First-principles data

Compound; Method; Magnitude of the change in DFT bandgap relative to the rocksalt (B1) phase [eV]
3C-aluminum nitride; derived from the relaxation of a second structure type (r2SCAN+rVV10); 1.63